Calculated properties

1. low-density amorphous structure of InGaZnO4 at 5.53 grams per cubic centimetre, O atom (bonded to 1 In and 3 Zn; 2.91 Å from the defect) at interstitial H (charge -1; as H on metal; nearest metals Zn at 1.7 Å, Ga at 1.8 Å, Zn at 2.2 Å, Ga at 2.9 Å and Ga at 3.1 Å): HSE06 on r2SCAN geometries (remark: such values missed their lab check; a learned potential made the glass; usually not the lowest form at this charge; the sign means little, as η is near 1) C_Q(¹⁷O) -1.81 MHz